First-principles data

compound  space group  system  functional  remark  result
lone Ti adatom on 1.5% biaxially compressed Cu(110)  -  -  transition-state theory on PBEsol with r2SCAN+rVV10's prefactor  not checked against measurements; the prefactor is assumed, and may be tenfold off; only a scale, as the barrier is under 3 kT  surface exchange rate per path for the adatom at 250 °C 1.4e+11 s⁻¹; surface exchange rate per path for the adatom at 400 °C 2.7e+11 s⁻¹
zincblende zinc sulfide  -  potassium replacing zinc  DD-RSH-CAM  -  nearest-neighbour distance dNN of K (neighbour: S), charge +1 2.88 angstrom; magnitude of the K displacement from its lattice site for defect charge +1 1.12 angstrom; nearest-neighbour distance dNN of K (neighbour: S), charge -1 2.67 angstrom; magnitude of the K displacement from its lattice site for defect charge -1 0.32 angstrom
β-Si3N4(0001) with 6.0 NH2 and 6.0 NH per nm²  -  band of the symmetric N-H stretch of NH2 bonded to Hf (the lower in wavenumber of 2 such; one mode per cell) at the reacting site after the step N-H* + N-Hf(NH2)3* → (N)2Hf(NH2)2* + NH3 (earlier: HfCl4 binds at N-H and loses Cl as HCl, then NH3 replaces the grafted group's Cl with NH2, releasing HCl (three times)), 1.5 nm² cell  DFT-PBEsol  such values missed their lab check in r2SCAN+rVV10; the product may have lower forms  ω_harm 3378 cm-1
clean Al(111)  -  surface Al atom (bonded to 6 Al, and to C of the adsorbate; 0.6 Å above the adsorbate-free surface's top heavy atom) beside the adsorbed product of the step AlMe3 → AlMe2* + Me*, 0.91 nm⁻² coverage  PBEsol ΔSCF on r2SCAN+rVV10 geometries  its lab check passed, but had no case like this; the product may have lower forms  BE(Al 2p3/2) relative to the Fermi edge with single-line experimental calibration 72.62 eV; Al 2p3/2 BE shift from the substrate signal -0.02 eV
Re interstitial in a-W₄N  -  relaxed from the largest voids, site-averaged  RPBE on r2SCAN geometries  the same calculation in r2SCAN missed its lab check; a learned potential made the glass; single hops understate the barrier to diffusion  minimum single-hop barrier 1.65 eV; insertion energy at the transition state of the easiest hop, with respect to bulk Re 2.87 eV
amorphous-phase AlOF  -  ligand transfer F* + Zn(CH3)2 → CH3* + ZnF(CH3), which hands CH3 to a top Al atom (originally bonded to 4 F and 2 O), 1.39 nm² surface cell  RPBE//r2SCAN+rVV10  r2SCAN+rVV10 missed its lab check on barriers; a higher saddle may lie on the way; a lower path may exist; one site of one small amorphous model; the barrier may be largely the molecule's release from another site; the starting site has a lower form  forward activation barrier starting from the adsorbed reactant 1.20 eV; transition state energy with respect to the separated reactants 1.72 eV; reverse activation energy from the adsorbed products 0.77 eV
amorphous multicomponent oxide with In, Ga and Zn cations in a mole ratio of 2:1:3  -  Zn atom (bonded to 5 O; to 4 O without the defect; 3.76 Å from the defect) at an O vacancy (charge +2; the missing O was bonded to 2 In and 2 Zn; nearest metals Zn at 1.8 Å, In at 2.6 Å, Zn at 2.6 Å, In at 2.7 Å and In at 3.4 Å)  DFT-r2SCAN  not checked against measurements; a learned potential made the glass; includes a lasting rearrangement of the glass; without the cell's charged background, about 0.2 eV higher per unit of positive charge; with the core hole its sign may differ  initial-state Zn 1s core-level shift (CLS) from the mean Zn binding energy in the defect-free film 0.03 eV; initial-state ΔBE(Zn 1s) vs. the same atom without the defect -0.14 eV
the reaction Al(C2H5)3Cl* → Al(C2H5)2Cl* + C2H5* on Al/Cu-terminated θ-CuAl2(101)  -  -  optB88-vdW//rev-vdW-DF2  this method puts whole depositions too far uphill  ΔEr (each adsorbed species calculated separately) -0.74 eV
W single atom on pristine 1T-phase PtS₂ monolayer, free-standing  -  -  rev-vdW-DF2 on r2SCAN+rVV10 geometries  not checked against measurements; assumes that the spin changes freely; at its deepest site the atom has taken the place of one Pt, which it pushed off  through-plane migration barrier across the sheet from the deepest site 1.80 eV
baddeleyite-type hafnium oxide  -  tantalum replacing hafnium paired with indium replacing hafnium, charge -1, spin 1/2, about C1 symmetry, nucleus: In with 7 O at 2.11 to 2.41 Å, part of the defect, 3.27 Å from the atom with the most spin  PBEsol on HSE06 geometries  the isotropic part lacks core polarization  A_iso(¹¹⁵In) 394 MHz; b(¹¹⁵In) (A∥ = a + 2b) 0.81 MHz
zircon-type ZrSiO₄  -  oxygen vacancy paired with aluminum replacing silicon, charge 0, spin 1/2, about Cs symmetry, nucleus: Zr with 7 O at 2.07 to 2.25 Å, 3.69 Å from the atom with the most spin  PBEsol on HSE06 geometries  -  ⁹¹Zr quadrupole coupling constant CQ -43.9 MHz; ∫(ρ↑ − ρ↓) dV over the atom's Voronoi cell 0.176 electrons
rutile (titanium dioxide)  -  osmium replacing titanium, charge +1, spin 3/2, about D2h symmetry, nucleus: Ti with 6 O at 1.91 to 2.01 Å, 3.6 Å from the atom with the most spin, mean of 4 alike  DFT-HSE06  -  ∫(ρ↑ − ρ↓) dV over the atom's Voronoi cell 0.010 electrons; spin-up minus spin-down p occupation in the atom's PAW sphere 0.001 electrons; d-orbital spin population in the atom's PAW sphere 0.009 electrons
alpha-quartz germanium dioxide  No. 152  iridium replacing germanium  DFT-r2SCAN  this charge state isn't settled  nearest-neighbour distance dNN of Ir (neighbour: O), charge 0 1.89 angstrom; magnitude of the Ir displacement from its lattice site for defect charge 0 0.24 angstrom; nearest-neighbour distance dNN of Ir (neighbour: O), charge -1 1.98 angstrom; magnitude of the Ir displacement from its lattice site for defect charge -1 0.14 angstrom; nearest-neighbour distance dNN of Ir (neighbour: O), charge -2 1.88 angstrom; magnitude of the Ir displacement from its lattice site for defect charge -2 0.60 angstrom
α-cristobalite SiO2(101) with 4.9 single silanols per nm²  -  band of the C-C stretch of CH bonded to two C and Hf (the higher in wavenumber of 2 such; 2 modes per cell) at the reacting site before the step O-Hf(C5H5)(NMe2)(OH)* + H2O → O-Hf(C5H5)(OH)2* + HNMe2 (earlier: HfCp(NMe2)3 binds at O-H and loses NMe2 as HNMe2, then H2O replaces the grafted group's NMe2 with OH, releasing HNMe2), 1.6 nm² cell  r2SCAN+rVV10  -  average bond length for the stretching mode 1.416 angstrom; longitudinal Cartesian force constant between the bonded atoms 28.9 eV/Å²
amorphous In-Ga oxide (In:Ga = 1:5)  -  O atom (neighbours Ga at 1.81 Å (which has 4 O), Ga at 1.86 Å (4 O), Ga at 1.93 Å (5 O)), defect-free, quenched sample 5, 1 eV broadening, energy scale calibrated to ZnO's measured peak  r2SCAN with a full core hole  such values missed their lab check; a learned potential made the glass  E_onset (O K-edge, σ = 0.25 Mb) 533.14 eV; O K-edge absorption centroid position in the 528–548 eV window 539.17 eV; energy of the 1st of 3 peaks in the oxygen K-edge X-ray absorption spectrum 535.3 eV; O K-edge absorption peak energy (2nd of 3 peaks) 537.9 eV; energy position of peak 3 of 3 in the O K-edge absorption spectrum 544.6 eV
Al(CH₃)₂Cl adsorbed at 6.6 I nm⁻² precoverage on the Al-terminated γ-TiAl(110) surface  -  surface cell area 1.37 nm²  rev-vdW-DF2  the surface itself rearranges; the layer rearranges into a higher form than its reference, and a lower one may exist; an adsorbed state may be short-lived; may include a further rebuilding of the surface  d(Cl_ads–Al_surf), shortest 2.38 angstrom; longest Al-C bond length in the adsorbate 1.96 angstrom; Al-Cl bond length of the adsorbed species 2.33 angstrom
reaction Al(CH₃CH(CH₂)CH₃)2* + CuCl* → Al(CH₃CH(CH₂)CH₃)2Cl* + Cu* on Al/Cu-terminated η2-CuAl(001) (axes b < c < a)  -  -  r2SCAN+rVV10//rev-vdW-DF2  this method puts whole depositions too far uphill  ΔEr (each adsorbed species calculated separately) 0.18 eV
amorphous multicomponent oxide with In, Ga and Zn cations in a mole ratio of 1:1:4  -  O atom (bonded to 2 In and 2 Zn; 2.52 Å from the defect) at interstitial H (charge -1; as H on metal; nearest metals Zn at 1.9 Å, In at 1.9 Å, Zn at 2.2 Å, Zn at 2.5 Å and Zn at 3.2 Å)  DFT-r2SCAN  such values missed their lab check; a learned potential made the glass; usually not the lowest form at this charge; includes a lasting rearrangement of the glass  ¹⁷O quadrupolar coupling constant C_Q -1.89 MHz; asymmetry parameter of the nuclear quadrupole interaction 0.29
a-In-Zn-O (cation ratio In:Zn = 1:2)  -  O atom (bonded to 2 In and 1 Zn; to 2 In and 2 Zn without the defect; 2.84 Å from the defect) at an O vacancy holding one H (charge -1; as H on metal; the missing O was bonded to 3 Zn; nearest metals Zn at 1.7 Å, Zn at 1.7 Å, Zn at 2.8 Å, Zn at 3.1 Å and In at 3.1 Å)  HSE06 on r2SCAN geometries  such values missed their lab check; a learned potential made the glass; it may ionize in a larger cell; metals trap two of the electrons, and in HSE06 such forms are almost never as stable as charge +1; includes a lasting rearrangement of the glass  ¹⁷O quadrupolar coupling constant C_Q 3.82 MHz
vacant O site with H and F introduced, near the interface of amorphous HfO₂ on amorphous SiO₂  -  0.3 Å deep in a-HfO₂, measured from interface 1  DFT-r2SCAN  one site in one model; one charge is only metastable; the glass itself may hold the carrier; the same calculation in HSE06 missed its lab check  ε(0/-1) − E_VBM, a-HfO₂ 4.56 eV
a shorted capacitor of polar (Pca21) Hf0.5Zr0.5O2 (001) between Mo(110) electrodes  -  8 cation planes thick, ordered alloy, bcc Mo strained to fit the film, abrupt single-domain model, polarization counted from cubic fluorite, with Sr in place of all the outermost cations and 1 O removed for each outermost cation at its top interface, polarized toward the top interface, at the interface that the polarization points toward  r2SCAN+rVV10  not checked against measurements; the film became distorted at an interface; the film reconstructed here  number of contacts from film Sr to electrode Mo, normalized by interface area 22.7 per nm²; smallest interatomic separation between film-side Sr and electrode-side Mo 3.34 angstrom; mean interfacial bond length between film Sr and electrode Mo 3.75 angstrom
hydroxylated wurtzite ZnO(0001), with 5.6 bridging OH per nm²  -  Si atom (in ClH2Si; bonded to 2 H and Cl, and to O of the surface) of reacted SiH2Cl2 (split into ClH2Si (on O) and Cl (on Zn)), coverage 0.92 per nm²  r2SCAN ΔSCF on r2SCAN+rVV10 geometries  its lab check passed, but had no case like this; the slab has an unscreened polarization field; the slab's own field lowers the top's lines by roughly 0.2 eV against the substrate's; other products may be lower  Si 2p3/2 core-level binding energy (CLBE, from the surface's pre-adsorption vacuum level, aligned to one measured peak) 105.00 eV
dissociation of adsorbed OOH into adsorbed OH and O on Pt(111)  -  -  r2SCAN+rVV10//rev-vdW-DF2  not checked against measurements  ΔEr (each adsorbed species calculated separately) -2.10 eV
the reaction MoH2Cp2* → MoHCp2* + H* on Mo(110) precovered with 1.7 (Cp) per nm²  -  1.75 nm² cell  rev-vdW-DF2  this method missed its lab check on clean surfaces' barriers; an adsorbate's ring lies on the surface, and has nearly left its metal  energy barrier for the surface reaction from the adsorbed initial state 0.18 eV
amorphous InGaZnO4 of low density (5.24 g/cm³)  -  Zn atom (bonded to 5 O; 3.76 Å from the defect) at an O vacancy with one H 3.1 Å away (charge -1; as H on metal; the missing O was bonded to 1 In, 2 Ga and 1 Zn; the metals nearest to the vacant site are Zn at 1.6 Å, In at 2.0 Å, Ga at 2.3 Å, In at 3.2 Å and Ga at 3.4 Å)  HSE06 on r2SCAN geometries  such values missed their lab check; a learned potential made the glass; it may ionize in a larger cell; metals trap two of the electrons, and in HSE06 such forms are almost never as stable as charge +1  ⁶⁷Zn quadrupolar coupling constant C_Q -25.0 MHz
2×1-reconstructed (100) face of silicon with each row consisting of identically oriented OH–Si–Si–H dimers  -  those unreacted O-H bonds that were held in place (1 per cell) around the step O-H* + O-MoO2Cl* → (O)2MoO2* + HCl (earlier: MoO2Cl2 binds at O-H and loses Cl as HCl), cell area 1.2 nm²  finite-field PBEsol  not checked against measurements; another conformer than in r2SCAN+rVV10; each bond is taken as a local mode  pre-reaction IR intensity summed over their stretching modes, with the field perpendicular to the surface 7 km/mol
CdTe (cadmium telluride)  -  cadmium vacancy paired with fluorine replacing tellurium, charge state -1, Cs symmetry  PBEsol at r2SCAN's lattice  -  ⟨d(F–Cd)⟩ (defect F, 2 neighbors, 64-site cell, 1 k-point) 2.213 angstrom
ZnTe (F-43m) with Br on 3.12% of the Te sites (5.6×10²⁰ cm⁻³)  -  periodic array of neutral dopants, at the undoped r2SCAN+rVV10 lattice, no spin-orbit coupling  DFT-r2SCAN  not checked against measurements  free-electron-to-donor ratio n/ND 1
a-Ga-Zn-O (cation ratio Ga:Zn = 5:1)  -  mean spectrum of 8 random O atoms, quenched structure 4, no defects, broadening of 1 eV, energy axis shifted so the ZnO peak matches experiment  LAK with a full core hole on r2SCAN geometries  such values missed their lab check; a learned potential made the glass  E_onset (O K-edge, σ = 0.25 Mb) 532.71 eV; O K-edge absorption centroid position in the 528–548 eV window 538.83 eV; photon energy hν of the single maximum in the O K-edge photoabsorption cross-section 535.1 eV
bilayer of MoSiGeN4 (N-Si-N-Mo-N-Ge-N from the bottom) on WSi2N4 in AbBcBbA AcCbCcA stacking  -  site order bottom to top, uppercase = anion, coherently strained layers  rev-vdW-DF2  not checked against measurements  total energy minus that of the AbBcBbA BaAcAaB stacking 79.09 meV per unit cell; d_int (distance between the layers' facing atomic planes) 3.476 angstrom; change in electrostatic potential from the bottom vacuum to the top vacuum -570.2 mV
diamond (Fd-3m) with Si on 1.56% of the C sites (2.8×10²¹ cm⁻³)  -  periodic array of neutral dopants, at the undoped r2SCAN lattice  DFT-r2SCAN  not checked against measurements  calculated band gap change due to dopant-induced lattice strain alone -0.058 eV
Al vacancy near the interface of Si₃N₄ deposited on the polar faces of Al₀.₂₅Ga₀.₇₅N  -  3.2 Å into the Al0.25Ga0.75N from interface 1, the metal face, (0001), of Al0.25Ga0.75N against Si3N4, at a site bonded to 4 N, Fermi level at the VBM of Al0.25Ga0.75N, against fcc Al  HISS  one site in one model; a nearby site is lower; a lower state of another sort isn't counted; the defect moves or rebonds away from this site; a hybrid's energy for a metal is a doubtful reference; not checked against measurements  E_f (q = -3) 16.52 eV